DFT results

5-layer stack of BN in Ab Ba Ac Ba Ab stacking, atomic planes listed from the bottom, A/B/C for anions and a/b/c for cations by LDA (remark: not checked against measurements) → Δz between the facing atomic planes of layers 1 and 2 (bottom layer = 1) 3.247 Å, Δz between the facing atomic planes of layers 2 and 3 (bottom layer = 1) 3.229 Å, Δz between the facing atomic planes of layers 3 and 4 (bottom layer = 1) 3.229 Å, Δz between the facing atomic planes of layers 4 and 5 (bottom layer = 1) 3.247 Å